DFT results

Ti2WNiSi4 in Pm | PBEsol | volume 13.9 Å^3/atom